Computed values

r2SCAN predicts that tetragonal Al3 Mn2 Ni1 [P4/mmm, tetragonal] has a total magnetic moment per atom of 0.9 Bohr magnetons per atom. HSE06 gives the tetragonal Fe2 Mn4 Ni3 Pt1(110) surface [P4mm, tetragonal] (d<sub>slab</sub> = 6.0 Å) a total magnetic moment per atom of 2.4 Bohr magnetons per atom. When FeGe (B20, P213) is measured, the saturation moment per atom is 0.5 μB (bulk, field-saturated helimagnet). r2SCAN gives hexagonal iron germanide [P6/mmm, hexagonal] a total magnetic moment per atom of 1.0 Bohr magnetons per atom. HSE06 predicts that a thin film exposing the (010) face of Fe1 P1 Re1 (thickness t ≈ 8 Å) has a total magnetic moment per atom of 0.7 Bohr magnetons per atom. PBEsol gives tetragonal Ce1 In3 Y2 [P4/mmm, tetragonal] (remark: doubtful) a total magnetic moment per atom of 0.1 Bohr magnetons per atom. PBEsol gives the hexagonal cesium nickel bromide(11-20) surface [P6<sub>3</sub>/mmc, hexagonal] (d<sub>slab</sub> = 11.1 Å) a total magnetic moment per atom of 0.4 Bohr magnetons per atom. HSE06+D3(BJ) predicts that a sheet of VPt2SSe5 [Cm] (2 layers) has a total magnetic moment per atom of 0.1 Bohr magnetons per atom. BEEF-vdW gives hexagonal Gd1 In1 Pd1 [P-62m, hexagonal] a total magnetic moment per atom of 2.4 Bohr magnetons per atom. HSE12 predicts that a (101) film of CoAu5 (about 11 Å thick ({331} on the underlying cubic axes), with Ag for the outermost Au) has a total magnetic moment per atom of 0.4 Bohr magnetons per atom. r2SCAN gives the (110) surface of BaVS3 [C2221] (22.9 Å film) a total magnetic moment per atom of 0.2 Bohr magnetons per atom. SCAN0 predicts that orthorhombic Cd2 Cu1 Mg1 O4 [Cmmm, orthorhombic] has a total magnetic moment per atom of 0.1 Bohr magnetons per atom. PBEsol gives RuCo5Ni [R3m] a total magnetic moment per atom of 1.2 Bohr magnetons per atom.